Simulation summary

PBEsol gives F3 Pb1 [Fm-3m] a volume of 22.4 Å³/atom.

PBEsol gives Ca1 F1 H1 [Pmc2_1] a volume of 11.9 Å³/atom.

SCAN+rVV10 predicts that Ag3 Li1 Lu4 Te8 [P-3m1] has a volume of 27.1 Å³/atom.

PBEsol gives Al3 Co2 Rh1 [P4/mmm] a volume of 11.9 Å³/atom.

r2SCAN predicts that S3 Sc5 Se1 Si1 [Cm] has a volume of 18.8 Å³/atom.

PBEsol predicts that W3FeS4 [P-1] has a volume of 16.1 Å³/atom.

PET-OMAD-S (machine-learned potential) gives As2 Ca1 Y2 [P4/mbm] a volume of 23.6 Å³/atom.

r2SCAN+rVV10 predicts that Ge2 Sb1 Te3 [P2_1/m] has a volume of 30.4 Å³/atom.